Task: estimate the r²SCAN ΔSCF on r²SCAN+rVV10 geometries result for a surface O atom (bonded to H and 2 Zr; 0.1 Å above the adsorbate-free surface's top heavy atom) beside reacted HCOOH (split into CHO2 (on Zr) and H (on O)) on clean (1̄11)-oriented monoclinic ZrO₂ surface (θ = 0.75 nm⁻²) (remark: its lab check passed, but had no case like this; other products may be lower).
Answer: BE(O 1s) relative to E_vac of the surface prior to adsorption (single-line experimental calibration) 536.72 eV, O 1s binding energy shift relative to the substrate peak 1.58 eV, initial-state contribution to the O 1s core-level shift relative to the substrate peak 0.41 eV and O 1s final-state shift vs. the substrate line 1.17 eV

Q: What does ωB97X-D3(BJ) give for gaseous SiMe3(iPr) (name: isopropyltrimethylsilane)?
A: The ZPVE is 5.600 eV.

Q: What does rev-vdW-DF2 on r²SCAN+rVV10 geometries give for one Ar atom in vitreous Al₂O₃ (at the bottleneck of one cell, in a ring of 5 Al and 5 O atoms, centered 1.9 Å from the nearest atom of the unperturbed glass, shortest contact Ar–Al 2.46 Å) (remark: not checked against measurements; a learned potential made the glass; bonds of the glass change)?
A: The percolation barrier for permeation through the glass, measured from the free gas is 4.68 eV and the E_TS − E_min for diffusion (TS: highest point of the easiest path through the glass, min: lowest-energy site) is 3.49 eV.

Task: estimate the PBEsol ΔSCF on r²SCAN+rVV10 geometries result for a C atom (bonded to 3 H and N; one of 6 alike) of intact adsorbed Al(NMe2)3 on bare Ru(0001) (coverage 0.99 per nm²) (remark: not checked against measurements).
Answer: core-level C 1s binding-energy shift (relative to C bonded to 3 H and N in gaseous Al(NMe2)3, after adding the adsorbate-free surface's work function) -0.54 eV

Task: estimate the transition-state theory on rev-vdW-DF2//r²SCAN+rVV10 result for the reaction O-[C3H9Si]* + ZrCl4 → O-ZrCl3* + [C3H9Si]Cl at a full inhibitor layer of (dimethylamino)trimethylsilane (bound by SiMe3(NMe2) + H* → SiC3H9* + C2H7N; 2.8 per nm²) on amorphous SiO2 with 4.1 OH per nm² (1.45 nm² cell, gas at 10 Pa) (remark: not checked against measurements; one patch of a glass that a learned potential made; the slab has a lower form; with estimated vibrations).
Answer: log10 of the rate constant from the adsorbed state in s⁻¹ at 250 °C -4.4

Q: What does scalar-relativistic CCSD(T) give for a single gas-phase pair of neutral Co and Sb atoms (lowest-lying state found, classical elastic scattering, repulsive part of the interaction, vs. relative kinetic energy) (remark: not checked against measurements; a point of its curve is missing; less sure, as one determinant describes the pair poorly)?
A: The transport cross-section σ_tr at E = 100 eV is 4.39 Å².

Task: estimate the scalar-relativistic LDA result for an isolated pair of neutral He and Se atoms (lowest electronic state found, head-on collision, by centre-of-mass energy) (remark: not checked against measurements).
Answer: internuclear separation at closest approach for E = 1 eV 1.681 Å, internuclear separation at closest approach for E = 3 eV 1.256 Å, internuclear separation at closest approach for E = 10 eV 1.015 Å, internuclear separation at closest approach for E = 30 eV 0.810 Å, internuclear separation at closest approach for E = 100 eV 0.589 Å and internuclear separation at closest approach for E = 300 eV 0.3935 Å

Task: estimate the optB88-vdW//rev-vdW-DF2 result for SiHF₃* dissociation to SiF₃* + H* at the (111) surface of molybdenum (remark: the same calculation in rev-vdW-DF2 missed its lab check; it probably has a faster way to split; no saddle was found on the path).
Answer: maximum energy along the proposed reaction path, relative to the adsorbed reactant 0.07 eV and apparent activation energy along the proposed path, relative to the reactant in the gas phase -0.32 eV

Q: What does scalar-relativistic r²SCAN give for a single gas-phase pair of neutral Kr and Tc atoms (lowest electronic state found, relative to the separated-atom limit) (remark: not checked against measurements; r2SCAN's free Tc atom has a configuration that isn't the lowest in CCSD(T))?
A: The two-body interaction energy at 1.6 Å separation is 16.14 eV, the two-body interaction energy at 1.8 Å separation is 7.426 eV, the two-body interaction energy at 2 Å separation is 3.686 eV, the two-body interaction energy at 2.2 Å separation is 1.814 eV, the two-body interaction energy at 2.4 Å separation is 0.851 eV and the two-body interaction energy at 2.6 Å separation is 0.399 eV.

Task: estimate the B2GP-PLYP-D3(BJ)//ωB97X-D3(BJ) result for dissociative electron attachment to gas-phase PtBr(CO) yielding Pt(CO)⁻ + Br (remark: not checked against measurements).
Answer: thermodynamic energy threshold E_thr at 0 K 1.31 eV

Q: What does DFT-PBEsol give for YPt₂Si₂ (#129) (geometry optimized at the r²SCAN level)?
A: The v_F (Fermi-surface average) is 5.91 ×10⁵ m/s.

Task: estimate the DD-r²SCAN result for Hf-site As (AsHf) in monoclinic hafnium oxide (#14) (spin-polarized, total moment 1 μB at charge state 0 and 0 μB at charge state -1) (remark: one charge is never the lowest (negative U); the host also self-traps holes; such values missed their lab check).
Answer: photon energy of vertical emission on hole capture at charge -1, if radiative 1.26 eV and vertical photoionization energy for hole emission from charge state 0 3.62 eV

Q: What does transition-state theory on HSE06-D3(BJ)//r²SCAN+rVV10 give for the reaction N-[C4H8O]* + HfI4 → N-HfI3* + [C4H8O]I* at a full inhibitor layer of butanal (bound by butanal → C4H8O*; 0.9 per nm²) on a-Si₃N₄ with an areal density of 4.3 per nm² for NH₂ and 4.3 per nm² for NH (at a gas pressure of 10 Pa, in a 1.16 nm² simulation cell) (remark: not checked against measurements; an unconfirmed saddle; its edge-sharing tetrahedra may be unusually reactive; one patch of a glass that a learned potential made; the product can fall back, so it assumes a further step that takes 1 s; the slab has a lower form; with estimated vibrations)?
A: The log10 of the net turnover frequency in s⁻¹ at 150 °C, neglecting competing reactions is -3.3, the log10 of the net turnover frequency in s⁻¹ at 250 °C, neglecting competing reactions is -2.6 and the log10 of the net turnover frequency in s⁻¹ at 350 °C, neglecting competing reactions is -2.2.

Task: estimate the PBEsol ΔSCF on r²SCAN+rVV10 geometries result for a surface Ta atom (bonded to 5 N, and to 2 C of the adsorbate; 0.6 Å below the adsorbate-free surface's top heavy atom) beside intact adsorbed aniline on TaN(100) (cubic, clean, distorted) (θ = 0.65 nm⁻²) (remark: its lab check passed, but had no case like this; the thin slab distorts; the surface is metastable, as it has a lower form; the slab is probably too thin, so it may be 0.4 eV off; its calibration, in a metal, may not carry over).
Answer: tantalum 4f7/2 electron binding energy below the Fermi level after calibration against a single experimental peak 23.64 eV

Q: What does ωB97X-D3(BJ) give for the gas-phase reaction between AlH(CH₃)₂ and CH₃ yielding AlH(CH₂)(CH₃) and CH₄ by abstraction?
A: The length of the first reactant's carbon–hydrogen bond undergoing reaction is 1.11 Å, the BO_Mayer(C–H) of the reacting bond in reactant 1 is 0.93, the Hirshfeld charge of Al in the first reactant is 0.55 e and the Hirshfeld partial charge on C at the reaction center of the first reactant is -0.32 e.

Q: What does HSE06 ΔSCF on r²SCAN geometries give for a Zn atom (with a share of the trapped electrons; neighbours O at 1.88 and 1.94 Å; nearest metal In at 2.60 Å; 4.47 Å from the defect) at interstitial H (charge -1; as a hydroxyl; nearest metals Zn at 2.5 Å, In at 2.8 Å, In at 2.8 Å, Ga at 3.0 Å and Ga at 3.1 Å) in amorphous In-Ga-Zn-O (In:Ga:Zn = 4:1:1) (remark: not checked against measurements; a learned potential made the glass; it may ionize in a larger cell; metals trap two of the electrons, and in HSE06 such forms are almost never as stable as charge +1; without the cell's charged background, about 0.2 eV higher per unit of positive charge)?
A: The Zn 2p core-level shift (CLS) from the mean Zn binding energy in the pristine film is -0.11 eV.

Q: What does r²SCAN+rVV10 give for the reaction PH2(tBu) → PH2* + tBu* (opening one of the surface's Si-Si bonds; PH2(tBu) = (tert-butyl)phosphine) on Si(100)-(2×1), with one H on each dimer atom (1.18 nm² cell) (remark: not checked against measurements)?
A: The reaction energy before product desorption, relative to the separated reactants, with the surface annealed is -0.16 eV.

Task: estimate the PBEsol on r²SCAN+rVV10 geometries result for a freestanding (0001)-oriented film of wurtzite AlN (P63mc, 7 cation layers thick) (unpassivated) (remark: not checked against measurements; unsure, as the film's gap is nearly or fully closed in r2SCAN+rVV10; it may have no barrier to the lower form; only metastable).
Answer: E_vac(P+ face) − E_vac(P− face) -2.21 eV

Task: estimate the HSE06 on r²SCAN geometries result for an O atom (bonded to 4 Zn; 2.74 Å from the defect) at an O vacancy holding two H (charge +2; as one H on metal and a hydroxyl; the missing O was bonded to 2 In and 1 Ga; nearest metals Ga at 1.8 Å, In at 2.4 Å, Zn at 2.9 Å, In at 3.0 Å and In at 3.7 Å) in amorphous InGaZnO4 (cooled at 270 K/ps) (remark: such values missed their lab check; a learned potential made the glass).
Answer: C_Q (e²qQ/h) of ¹⁷O -1.91 MHz

Q: What does scalar-relativistic PBE0 give for a single gas-phase pair of neutral Fe and Bi atoms (lowest electronic state found, relative to the separated-atom limit) (remark: not checked against measurements)?
A: The two-body interaction energy at 0.35 Å separation is 7725.0 eV, the two-body interaction energy at 0.4 Å separation is 5286.4 eV, the two-body interaction energy at 0.45 Å separation is 3745.9 eV, the two-body interaction energy at 0.5 Å separation is 2713.6 eV, the two-body interaction energy at 0.6 Å separation is 1457.5 eV and the two-body interaction energy at 0.7 Å separation is 818.8 eV.

Q: What does DFT-r2SCAN give for an Al atom (bonded to 4 O at 1.74 to 1.78 Å; 4.9 Å into the amorphous Al2O3 from the electrode's outer plane) in a stack of amorphous Al2O3 between TiN(001) electrodes (remark: one small model of the interface; the stack has a lower, rebuilt form)?
A: The Bader partial charge q of aluminum (ground state) is 2.57 e and the core-hole-induced increase in on-site electron occupation for bands within about 1 eV of E_F is 0.02.

Task: estimate the harmonic transition-state theory on optB88-vdW//rev-vdW-DF2 result for CH₂CHCH₂* dissociation to CH₂CHCH* + H* at the (211) surface of rhodium (remark: the same calculation in rev-vdW-DF2 missed its lab check on barriers).
Answer: decadic logarithm of the forward rate coefficient in s⁻¹ at 200 °C 5.6, decadic logarithm of the forward rate coefficient in s⁻¹ at 300 °C 6.7, decadic logarithm of the forward rate coefficient in s⁻¹ at 400 °C 7.6 and base-10 logarithm of the per-site reverse rate constant in s⁻¹ at 300 °C and unit coverages 9.2

Q: What does DFT-r2SCAN give for the 90-degree Shockley partial in Ge (germanium) (#227) (Burgers vector 1/6⟨112⟩, line along ⟨110⟩, glide plane (111), core structure: glide set, with the single-period reconstruction, dipole array with cores 20 Å apart) (remark: not checked against measurements)?
A: The shortest Ge-Ge bond length at the dislocation core is 2.40 Å and the d_max(Ge–Ge) at the core is 2.56 Å.

Task: estimate the rev-vdW-DF2 result for TaI₃ adsorbed on the Si-terminated TaSi₂(101̄2) surface (remark: the surface itself rearranges).
Answer: ΔE_ZPE upon adsorption 0.02 eV, q_Bader(ads) -0.13 e, adsorption-induced work function shift Δφ for a surface area of 1.53 nm² per adsorbate 0.03 eV and highest harmonic wavenumber of the adsorbate 175 cm^-1

Task: estimate the DFT-r2SCAN result for an O atom (bonded to 3 Ga; 3.77 Å from the defect) at interstitial H (charge +1; as a hydroxyl; nearest metals Ga at 2.2 Å, Ga at 2.3 Å, Ga at 2.6 Å, Ga at 2.9 Å and Ga at 2.9 Å) in amorphous-phase Ga₂O₃ (remark: not checked against measurements; a learned potential made the glass; includes a lasting rearrangement of the glass; without the cell's charged background, about 0.2 eV higher per unit of positive charge; with the core hole its sign may differ).
Answer: initial-state ΔBE(O 1s) vs. the O mean in the defect-free film 0.73 eV and defect-induced initial-state shift in the O 1s binding energy of the same atom 0.86 eV

Task: estimate the DFT-HSE06 result for an O vacancy in amorphous In-Ga-Zn oxide (In:Ga:Zn = 1:3:6) (remark: a learned potential made the glass; not checked against measurements; the RPA puts such levels lower in energy; some of its traps are shallow in r2SCAN, and may ionise in a larger cell).
Answer: SD of the (+2/0) CTL over sites 0.33 eV, standard deviation over sites of the transition level ε(+2/0), including any exothermic hop at each charge 0.31 eV and inter-site standard deviation of the ε(+2/0) transition level, same-site charge states 0.31 eV

Q: What does HSE06 (relaxed in HSE06) give for N occupying the oxygen site in amorphous 3:1:1 In-Ga-Zn oxide (oxygen site, original nearest neighbors: Zn 1.91 Å, In 2.02 Å, In 2.03 Å) (remark: a learned potential made the glass; not checked against measurements, and a related check on crystals missed; one site in one model)?
A: The energy change on filling the oxygen vacancy from ½N₂ (charge 0 before and -1 after, Fermi level at the conduction band edge, negative if favourable) is 1.44 eV.

Task: estimate the HSE06 on r²SCAN geometries result for an O atom (bonded to 1 In, 1 Ga and 2 Zn; to 1 In, 1 Ga and 1 Zn without the defect; 2.76 Å from the defect) at interstitial H (charge -1; as H on metal; nearest metals Zn at 1.7 Å, In at 2.0 Å, Zn at 2.5 Å, Ga at 3.1 Å and Zn at 3.1 Å) in amorphous In-Ga-Zn-O (In:Ga:Zn = 1:1:2) (remark: such values missed their lab check; a learned potential made the glass; usually not the lowest form at this charge).
Answer: C_Q (e²qQ/h) of ¹⁷O -2.41 MHz

Q: What does optB88-vdW//rev-vdW-DF2 give for N₂H₄ on MeCp-covered Ir(111) (MeCp coverage 1.9 nm⁻²) (A = 1.61 nm²) (remark: the same calculation in rev-vdW-DF2 missed its lab check on clean surfaces; the clean surface's cell may differ in width)?
A: The ΔE_ads relative to the clean surface (positive = weaker adsorption) is 0.39 eV.

Task: estimate the ωB97M-V/SMD//B3LYP-D4 result for the third transition state in the aqueous cleavage of the Si-N bond of Si(NH2)3-NHSiH3 (a cluster model of silicon nitride) by NH2O⁻ (3 further explicit waters, etchant at 1 mol/L, associative path; at this point: Si-N breaks).
Answer: Si-N Wiberg bond order (bond to the leaving group) 0.18, IAO charge on the central Si atom 1.75 e and IAO-derived partial atomic charge on the N being displaced -1.00 e

Q: What does CCSD(T)//PBE0-D3(BJ) give for the gas-phase reaction AlH3(NEtMe2) → AlH(NEtMe2) + H2 (remark: not checked against measurements)?
A: The reaction enthalpy ΔH_r at T = 298 K is 181.6 kJ/mol.

Task: estimate the ωB97M-V/SMD//B3LYP-D4 result for Ge–H bond cleavage in the germanium cluster model GeH(GeH₃)₂-H by HF₂⁻ in aqueous solution (1 further explicit water, etchant at 1 mol/L, direct path with no adduct) (remark: this method missed its lab check; the change with temperature is unreliable; with so few waters the separated reactants lie too high, so the etchant seems too reactive; ωB97M-V's barriers for Ge and SiGe are far above those from measured etch rates).
Answer: maximum Gibbs energy rise from the reactants or any minimum to a later transition state at 80 °C 143.4 kJ/mol and log10 of the per-bond transition state theory rate in s⁻¹ at 80 °C in 1 M etchant -8.3